## In3Li3NiPt3SnTi4 (Cm, no. 8)
r2SCAN+rVV10 results
bulk modulus K: 136 GPa

## zinc nickel oxide Zn7NiO8 (R3m, no. 160)
r2SCAN+U results
formation energy from the elements: -1.6 eV atom⁻¹

## copper tungsten oxide Cu2WO4 (P-1, no. 2)
strained cells' stresses (r2SCAN) results
longitudinal elastic constant supplied to AMSET: 94 GPa

## iridium beryllium silicide Ir4BeSi2 (Pnma, no. 62)
GGA-PBEsol results
cell volume per atom: 13 Å^3/atom

## magnesium zinc antimonide MgZn3Sb4 (P21, no. 4), temperature: 900, bands: hse06, carriers: holes, doping: 19
perturbation theory (r2SCAN) results
high-frequency dielectric constant used as input to AMSET: 19.1

## intermetallic MgAgGa (Pnma, no. 62)
r²SCAN results
crystallographic density Dx: 6.23 g cm⁻³
decomposition energy (negative if stable): 19 meV per atom
atomisation energy per atom: 2.61 eV atom⁻¹
total density of states (TDOS) at EF: 0.23 per eV per atom

## G-phase Ge7Ni16Ti6
r²SCAN results
calculated energy band gap: 0.0 eV

## praseodymium dihydride (PrH2) (Fm-3m, no. 225)
phonons alone in r2SCAN, at 300 K results
r2SCAN electron mean free path at 300 K: 7.8 nm